{"formula": "InAl2P3", "sg": "Imm2", "xc": "DD-RSH-CAM with spin-orbit coupling", "computed band gap Eg [eV]": 2.34}
{"formula": "NdCo12B6 (11-20) surface", "sg": "R-3m", "xc": "DFT-r2SCAN", "surface energy σ [J/m^2]": 2.60}
{"formula": "Ba2MgO3", "sg": "Fddd", "xc": "DFT-r2SCAN", "net magnetic moment μ [Bohr magnetons per atom]": 0.00}
{"formula": "AgTiF6", "sg": "P-1", "case": "transition: Néel", "xc": "HSE06 fit to orders", "Néel temperature in the mean-field approximation from a fit to HSE06 energies of magnetic configurations [K]": 9, "paramagnetic Curie temperature θp by energy-mapping analysis with HSE06 [K]": -9, "width of the magnon spectrum from mapping HSE06 energies of magnetic orders onto a spin model [meV]": 5, "spin-wave velocity vsw from exchange constants fitted to magnetic orders in HSE06 [km/s]": 3.7}
{"formula": "La2Pd3P4", "sg": "P-4m2", "xc": "DFT-r2SCAN", "density [g/cc]": 7.01, "decomposition energy (negative if stable) [meV per atom]": 10, "cohesive energy Ec [eV per atom]": 4.88, "DOS at the Fermi level [per eV per atom]": 0.34}
{"formula": "Ti2MoGe2", "sg": "P4/mbm", "xc": "PBEsol+DMFT at 600 K with a fixed double counting, paramagnetic", "Eg (DMFT, paramagnetic) [eV]": 0.0, "DMFT mass enhancement": 1.15, "γ per formula unit (DMFT) [mJ/(mol K²)]": 4.7, "maximum root-mean-square z component of the instantaneous local moment in DMFT [μB]": 1.76, "largest long-lived local moment along one axis in paramagnetic DMFT [μB]": 0.09}
{"formula": "GdCo2B6", "sg": "Immm", "xc": "DFT-r2SCAN", "atomic volume [A^3/atom]": 8.8}
{"formula": "NiTa2O6", "sg": "P42/mnm", "xc": "DFT-HSE06", "computed Eg (direct) [eV]": 4.52, "density [g/cc]": 8.43, "decomposition energy (negative if stable) [meV per atom]": -35}